Computed values

Q: What does r2SCAN+rVV10 give for C16H16I2O14Zn2 (space group C2, No. 5)?
A: The formation energy is -0.7 eV/atom.

Q: What does r²SCAN give for GaPtFeTi (space group F-43m, No. 216)?
A: The formation energy is -0.6 eV/atom.

Q: What does r²SCAN give for Zn6La (space group Pnma, No. 62)?
A: The formation energy is -0.3 eV/atom.

Q: What does r²SCAN give for PdY3Na3O8 (space group R-3m, No. 166)?
A: The formation energy is -2.5 eV/atom.

Q: What does r²SCAN give for Pt4MnW (space group P4/mmm, No. 123)?
A: The formation energy is -0.4 eV/atom.

Q: What does r2SCAN+rVV10 give for SnLiRbSe3 (space group P2_1/m, No. 11)?
A: The formation energy is -1.0 eV/atom.

Q: What does r²SCAN give for BiSrO2F (space group P2_1/m, No. 11)?
A: The formation energy is -2.5 eV/atom.

Task: estimate the r2SCAN+rVV10 result for PaTbSr2S6 (space group P2_1/c, No. 14).
Answer: formation energy -2.3 eV/atom

Task: estimate the r²SCAN result for In4Ti8CN3 (space group P-3m1, No. 164).
Answer: formation energy -1.1 eV/atom

Q: What does r²SCAN give for CuTmSrSe3 (space group Cmcm, No. 63)?
A: The formation energy is -1.8 eV/atom.

Q: What does r²SCAN give for Rh5CoCr6 (space group Immm, No. 71)?
A: The formation energy is -0.1 eV/atom.

Q: What does r²SCAN give for Cu2TbKF8 (space group I422, No. 97)?
A: The formation energy is -2.9 eV/atom.

Q: What does r2SCAN+rVV10 give for ScBeRbTe3 (space group Cmcm, No. 63)?
A: The formation energy is -1.1 eV/atom.

Q: What does r²SCAN give for Ba2P2O7 (space group P1, No. 1)?
A: The formation energy is -3.0 eV/atom.

Q: What does r2SCAN+rVV10 give for PuHCl4 (space group P-1, No. 2)?
A: The formation energy is -1.8 eV/atom.

Task: estimate the r2SCAN+rVV10 result for Tl2ThSe3 (space group C2/m).
Answer: formation energy -1.3 eV/atom

Task: estimate the r²SCAN result for MnSc4Ge8 (space group Pmm2, No. 25).
Answer: formation energy -0.5 eV/atom

Q: What does r²SCAN give for PdCo2Zr6 (space group Immm, No. 71)?
A: The formation energy is -0.2 eV/atom.

Q: What does r2SCAN+U give for Pu2Ra2O7 (space group Imma, No. 74)?
A: The formation energy is -3.1 eV/atom.

Task: estimate the r2SCAN+rVV10 result for Na2Ge2Se5 (space group Pna2_1, No. 33).
Answer: formation energy -0.7 eV/atom

Q: What does r²SCAN give for RbK3N4O12 (space group R32, No. 155)?
A: The formation energy is -1.0 eV/atom.

Task: estimate the r²SCAN result for Ru3Zr3SiP2 (space group P-62m, No. 189).
Answer: formation energy -1.2 eV/atom

Task: estimate the r2SCAN+rVV10 result for IrScCl6 (space group C2, No. 5).
Answer: formation energy -1.6 eV/atom

Task: estimate the r²SCAN result for AlGa3Zn3 (space group P6_3/m, No. 176).
Answer: formation energy 0.1 eV/atom